| Compound | Functional | Remark | Result |
|---|---|---|---|
| Si-terminated IrSi(011) slab (axes b < a < c) carrying adsorbed SiF₃ | rev-vdW-DF2 | this method missed its lab check | formation energy relative to HF(g), SiH₄(g) and H₂(g) -5.07 eV |
| cyclo[CCH(O)CH2CH2CCHCHCH] adsorbed on Rh(111) | optB88-vdW//rev-vdW-DF2 | the same calculation in rev-vdW-DF2 missed its lab check | formation energy relative to H₂O(g), CH₄(g) and H₂(g) 7.17 eV |
| CHCHC* on Al-terminated Al₃Ti(110) | r2SCAN+rVV10//rev-vdW-DF2 | the same calculation in rev-vdW-DF2 missed its lab check | reaction energy of formation from gaseous CH₄ and gaseous H₂ 4.10 eV |
| NH₂* on Al-terminated Al₃Ta(110) | optB88-vdW//rev-vdW-DF2 | the same calculation in rev-vdW-DF2 missed its lab check | reaction energy of formation from gaseous NH₃ and gaseous H₂ -1.26 eV |